DFT results

Formula  Symmetry  Method  Result
Zr3PdPt2Zn2Al  Amm2  r²SCAN  N_4d(E_F) of Zr in states/(eV·Zr atom) 0.84; N_4d(E_F) of Pd in states/(eV·Pd atom) 0.16; N_5d(E_F) of Pt in states/(eV·Pt atom) 0.17; N_3d(E_F) of Zn in states/(eV·Zn atom) 0.009; N_3p(E_F) of Al in states/(eV·Al atom) 0.48
FrBaNbS4  P21/m  r2SCAN+rVV10  energy separation between the two highest valence bands 0.06 eV
HfNi12Ga3  P4/mmm  r2SCAN+SOC  orbital moment μ_L of Hf for spins parallel to the c axis -0.002 μ_B; orbital magnetic moment of hafnium with spins along the a axis -0.002 μ_B
ScNiIn  Pmma  r²SCAN  avg. Bader vol. (Sc) 11.6 Å³; avg. Bader vol. (Ni) 18.4 Å³; avg. Bader vol. (In) 23.3 Å³
Y2CoAu  P4/mmm  r²SCAN  DOS at the Fermi level 0.50 per eV per atom
Y2Sc2Rh  C2/c  r²SCAN  mean combined spin moment of each Y atom and the polarization it induces 0.35 μ_B; mean combined spin moment of each Sc atom and the polarization it induces 0.13 μ_B
YFeRuSi2  I-4m2  r²SCAN  formation enthalpy -0.75 eV atom⁻¹
YMg3Ag2  P6/mmm  r²SCAN  EFG tensor eigenvalue V_zz for Y 1.98 ×10²¹ V/m²; (V_xx − V_yy)/V_zz at the Y site 0.00; EFG tensor eigenvalue V_zz for Mg 1.31 ×10²¹ V/m²; (V_xx − V_yy)/V_zz at the Mg site 0.42; magnitude of C_Q(Mg) 6.30 MHz; highest-frequency Mg NQR line 1.83 MHz
NbMnAl  Imma  r²SCAN  avg. Bader vol. (Nb) 17.4 Å³; avg. Bader vol. (Mn) 17.8 Å³; avg. Bader vol. (Al) 10.8 Å³
SrYCuSe3  P21/m  r2SCAN+rVV10  effective mass of holes in the b direction 0.41 m0; effective mass of holes at an angle of 12° to [101] 8.8 m0; effective mass of holes at an angle of 9° to [10−1] 38 m0
Sc3Zr2In3  Immm  r²SCAN  second-order elastic constant C44 46.3 GPa; second-order elastic constant C55 61.5 GPa; second-order elastic constant C66 59.1 GPa
MnGaSn  I4/mmm  r²SCAN  occupation n_3d per Mn atom 5.7; occupied Mn 3d band centre relative to E_F -2.85 eV; occupation n_4s per Ga atom 1.3; occupied Ga 4s band centre relative to E_F -6.50 eV; occupation n_4p per Ga atom 2.3; occupied Ga 4p band centre relative to E_F -3.71 eV